[HSE03] lanthanum vanadite (LaVO3) [Pm-3m, no. 221] (remark: doubtful): total magnetic moment per atom = 0.40 μB per atom
[DFT (PBEsol)] LiPbAlBi2 [Pmmm, no. 47], ε_biax = +1.2% in the (001) plane (remark: doubtful: the k-mesh, or the interpolation on it, may be too coarse): electronic density of states near the Fermi level (within about 0.2 eV) = 0.537 states/eV per atom
[DFT (PBE)] Ba3N [P63/mcm, no. 193], -1% strain applied along the [0001] axis: mean transverse normal strain = 0.013 %
[PET-OMat-S (machine-learned potential)] RuPbS4 [Cmmm, no. 65]: average volume per atom = 22.9 Å³ per atom
[DFT (PBE)] FeCo3PtNi3 [P4mm, no. 99], -1% strain applied along the [001] axis: mean transverse normal strain = 0.371 %
[HSE06@PBE] sodium orthothioborate (Na3BS3) [C2/c, no. 15]: calculated band-gap energy = 3.67 eV
[PBE+D3(BJ)] TaNbS2Se2 [P-6m2]: electronic density of states near the Fermi level (within about 0.2 eV) = 0.856 states/eV per atom
[DFT (PBE)] Ti2Co3Ag [R-3m, no. 166]: electronic density of states near the Fermi level (within about 0.2 eV) = 1.479 states/eV per atom, spin polarisation near the Fermi level = -39.92 %, maximum spin magnetic moment on a single atom = 1.185 Bohr magnetons
[TASK] GaAlO3 [R3m, no. 160], ε_biax = +1.6% in the (11-20) plane: harmonic mean of the directional hole effective masses = 0.933 m0
[DFT (PBEsol)] Zr2Ni [I4/mcm, no. 140]: electronic density of states near the Fermi level (within about 0.2 eV) = 1.026 states/eV per atom, temperature of fusion (T_fus) = 1315 K [experiment: melting point 1440 K (CuAl2 type (C16))]
[PBE+rVV10L] Mo2SSe3, two-dimensional structure (remark: doubtful): E_vac − E_VBM = 5.31 eV
[HSE06@PBE] AuSbSSe [R3m, no. 160], at p = 4 GPa: calculated band-gap energy = 0.80 eV